Computed values

1. α-cristobalite SiO2(101) with 4.9 Q3 silanols (single Si-OH) per nm², reaction O-SbCl2* + H2S → O-SbCl(SH)* + HCl (co-reactant's ligand exchange; following O-H* + SbCl3 → O-SbCl2* + HCl; the grafted Sb is bonded to one O of the surface), 1.63 nm² slab cell: HSE06-D3(BJ)//r2SCAN+rVV10 (remark: r2SCAN+rVV10 missed its lab check on barriers; a higher saddle may lie on the way) transition-state energy relative to the adsorbed state 0.69 eV, TS energy vs. separated reactants 0.20 eV, reverse reaction barrier relative to the adsorbed product state 0.22 eV, max(Ej − Ei) over all states i and later states j of the reaction path, including the desorbed state 0.77 eV